Simulation summary

At the DD-RSH-CAM level, ordered Sr0.75Ca0.25S (No. 221) shows a theoretical bandgap of 4.25 eV. At the PET-OMAD-S (machine-learned potential) level, TaRe2MoP4 (P3m1) shows a formation energy of -0.56 eV per atom.